First-principles data

Calculations on Ag2PbO2 (silver plumbite) [C2/c, monoclinic] with DFT-r2SCAN yield an electron effective mass of 0.57 electron masses. Calculations on Ca2Ta2O7 (calcium pyrotantalate) [C2/m, monoclinic] with DFT-r2SCAN yield an electron effective mass of 4.70 electron masses. Calculations on NH4RbBr2 [I4_1/amd, tetragonal] with DFT-r2SCAN yield an electron effective mass of 0.40 electron masses. Calculations on BaSi2O2N2 [Pbcn, orthorhombic] with DFT-r2SCAN yield an electron effective mass of 0.67 electron masses. Calculations on Li3YPu2Te6 [C2/m, monoclinic] with r2SCAN+rVV10 yield an electron effective mass of 21.00 electron masses. Calculations on SrBiBS4 [P2_1/m, monoclinic] with DFT-r2SCAN yield an electron effective mass of 0.61 electron masses. Calculations on KZn4Sb3O12 [R3, rhombohedral] with DFT-r2SCAN yield an electron effective mass of 0.30 electron masses. Calculations on Nd2Tc2O7 [Fd-3m, cubic] with DFT-r2SCAN yield an electron effective mass of 2.50 electron masses. Calculations on YMnO3 [P21/m] with r2SCAN+U yield an electron effective mass of 1.10 electron masses. Calculations on UTaO5 [P2221] with r2SCAN+U yield an electron effective mass of 2.60 electron masses. With DFT-r2SCAN, we obtain for Zr3O3N2 [Cmcm] an electron effective mass of 0.98 electron masses. Calculations on KHgBr2Cl [P21/m] with r2SCAN+rVV10 yield an electron effective mass of 0.45 electron masses. With r2SCAN+rVV10, we obtain for GeP [Cmc21] an electron effective mass of 0.34 electron masses. Calculations on Cu2MgO4 [I4_1/a, tetragonal] with DFT-r2SCAN yield an electron effective mass of 1.90 electron masses. With r2SCAN+rVV10, we obtain for FrY5S8 [C2/m, monoclinic] an electron effective mass of 0.70 electron masses. With DFT-r2SCAN, we obtain for NZP-type RbHf2(PO4)3 an electron effective mass of 3.40 electron masses. With r2SCAN+rVV10, we obtain for C9H5AsS2 [P21/c] an electron effective mass of 2.60 electron masses. Calculations on PbZr3O8 [I-42m, tetragonal] with DFT-r2SCAN yield an electron effective mass of 1.00 electron masses. Calculations on ordered Rb0.5K0.5TlTe [P-3m1, trigonal] with r2SCAN+rVV10 yield an electron effective mass of 0.48 electron masses. With r2SCAN+rVV10, we obtain for PmGdO2I2 [P4mm] an electron effective mass of 46.00 electron masses. With r2SCAN+rVV10, we obtain for NaCa2ScTe4 [P2/m, monoclinic] an electron effective mass of 0.53 electron masses. Calculations on TiTaO4 [Cmm2, orthorhombic] with r2SCAN+U yield an electron effective mass of 2.30 electron masses. Calculations on PbHF3 [P21/m] with DFT-r2SCAN yield an electron effective mass of 1.10 electron masses. Calculations on K4Sr2SiP4 [Cc, monoclinic] with r2SCAN+rVV10 yield an electron effective mass of 0.38 electron masses.